Computed values

AM05 gives CsBeBr3 (C2/m) (remark: doubtful: it includes the strain energy of another functional's geometry) a heat of formation of -1.42 eV atom⁻¹.

BEEF-vdW predicts that BeMgSn2As4 (I-42m) has a Hill shear modulus of 29.99 GPa, an isotropic Young's modulus in the Voigt–Reuss–Hill (VRH) scheme of 75.53 GPa, a C11 of 83.99 GPa, a C12 of 37.45 GPa, a C13 of 39.27 GPa and a C33 of 71.53 GPa.

EAM (force field) gives Zr2PdAu (P4/mmm) a Hill shear modulus of 23.39 GPa, an isotropic Young's modulus in the Voigt–Reuss–Hill (VRH) scheme of 66.49 GPa, a C11 of 166.4 GPa, a C12 of 124.7 GPa, a C13 of 137.1 GPa and a C33 of 140.9 GPa.

PBEsol predicts that CsK2InCl4 (P2/m) (on the lattice of RbK2InCl4) (remark: without LO-TO splitting) has a highest phonon wavenumber at q = 0 (without LO–TO splitting) of 167 cm^-1.